{"formula": "Ag7MgBa2", "sg": "P-4m2", "xc": "DFT (r2SCAN)", "resistivity–mean free path product along the worst axis [×10⁻¹⁶ Ω m²]": 22.5}
{"formula": "Sn2Pd4CaSr", "sg": "P-6m2", "xc": "DFT (r2SCAN)", "R(450 nm) [%]": 32, "R(550 nm) [%]": 45, "R(633 nm) [%]": 57, "R(650 nm) [%]": 59}
{"formula": "Ni5SnO10B2", "sg": "Pnma", "xc": "r2SCAN+U", "net magnetic moment μ [μB per atom]": 0.00}
{"formula": "PuPaZn2O8", "sg": "Cmmm", "xc": "r2SCAN shifted to the HSE06 gap", "index of refraction for a-polarized light (589 nm)": 2.35, "refractive index at 589 nm for light polarized along b": 2.47, "real part of the refractive index for E ∥ c at 589 nm": 2.80}
{"formula": "In3Te", "sg": "R-3m", "xc": "r2SCAN+rVV10", "DOS at the Fermi level [per eV per atom]": 0.38}
{"formula": "Mg4In3Ga2", "sg": "C2/m", "xc": "DFT (r2SCAN)", "ΔHf [eV per atom]": -0.11}
{"formula": "HfTi2Rh3", "sg": "P4/mmm", "xc": "DFT (r2SCAN)", "V/N [Å^3/atom]": 15.5}
{"formula": "Hf6O", "sg": "R-3", "xc": "DFT (r2SCAN)", "average partial charge on hafnium by Bader partitioning [e]": 0.25, "average partial charge on oxygen by Bader partitioning [e]": -1.51}
{"formula": "Heusler GaCu2Sc", "xc": "DFT (r2SCAN)", "partial DOS of Sc 3d states at EF per eV and Sc atom": 0.66, "partial DOS of Cu 3d states at EF per eV and Cu atom": 0.091, "partial DOS of Ga 4s states at EF per eV and Ga atom": 0.017, "partial DOS of Ga 4p states at EF per eV and Ga atom": 0.26}
{"formula": "Pu2NaK3O6", "sg": "C2/m", "xc": "DFT (r2SCAN)", "V/N [Å^3/atom]": 16.4}
{"formula": "(H3O)2SnCl6·8H2O", "sg": "P2_1/c", "xc": "r2SCAN+rVV10", "effective mass mn* for electrons 5° away from the c axis [m_0]": 4.1, "electron effective mass at 5° from the normal to the bc plane [m_0]": 5.1, "effective electron mass in the b direction [m_0]": 11}
{"formula": "FeLiGe2O6", "sg": "C2/c", "xc": "r2SCAN+U", "net magnetic moment μ [μB per atom]": 0.00}